Calculated properties

Crystal  Functional  Remark  Energy relative to the free gas (at the transition state for passing through) [eV]
one H2 molecule on free-standing graphene with a 16-atom hole (four rings, fused as in pyrene) whose 10 rim atoms are replaced by O  rev-vdW-DF2 on r²SCAN+rVV10 geometries  r2SCAN+rVV10 missed its lab check on the few such cases measured; partly strain, at r2SCAN+rVV10's lattice constant; only a gas that has settled in a well meets a barrier  -0.034